| Formula | Space group | System | Theory | Result |
|---|---|---|---|---|
| CoNiGeSi | P21, no. 4 | -1% biaxial strain in the (010) plane | SevenNet-0 (machine-learned potential) | E_strained − E_unstrained 1.570 meV per atom; average in-plane stress (σxx + σyy)/2 (tensile > 0) -2.127 GPa |
| gallium aluminum phosphide GaAlP2 | R3m, no. 160 | +1.2% biaxial strain in the (0001) plane | GGA-PBEsol | E_strained − E_unstrained 3.262 meV per atom; average in-plane stress (σxx + σyy)/2 (tensile > 0) 2.210 GPa |
| hafnium oxide HfO2 | C2/m, no. 12 | +1.6% biaxial strain in the (100) plane | GGA-PBE | E_strained − E_unstrained 5.853 meV per atom; average in-plane stress (σxx + σyy)/2 (tensile > 0) 4.115 GPa |
| CdZnSeTe | P3m1, no. 156 | -3% uniaxial strain along [1-100] | PET-MAD-S 1.6 (machine-learned potential) | E_strained − E_unstrained 4.508 meV per atom; stress along the uniaxial loading direction (positive for tension) -1.622 GPa |
| zinc-blende ZnS | - | +0.8% uniaxial strain along [111] | PET-OMat-S (machine-learned potential) | E_strained − E_unstrained 0.452 meV per atom; stress along the uniaxial loading direction (positive for tension) 0.902 GPa |
| silver copper sulfide AgCuS | Cmcm, no. 63 | +2.4% uniaxial strain along [100], other dimensions held | GGA-PBEsol | E_strained − E_unstrained 3.714 meV per atom; stress along the uniaxial loading direction (positive for tension) 2.973 GPa |
| In2GaPAs2 | Imm2, no. 44 | +0.5% biaxial strain in the (100) plane | GGA-PBE | E_strained − E_unstrained 0.468 meV per atom; average in-plane stress (σxx + σyy)/2 (tensile > 0) 0.588 GPa |
| w-BN | P63mc | +1% uniaxial strain along [1-100] | GGA-PBEsol | E_strained − E_unstrained 1.684 meV per atom; stress along the uniaxial loading direction (positive for tension) 9.039 GPa |